Crystal	Space group	Functional	Remark	Heat of formation at 298 K from harmonic phonons [eV atom⁻¹]
hP12-tungsten diboride	P63/mmc	rev-vdW-DF2	not checked against measurements	-0.343
ScB12 (scandium dodecaboride)	Fm-3m	RPBE//rev-vdW-DF2	not checked against measurements	-0.211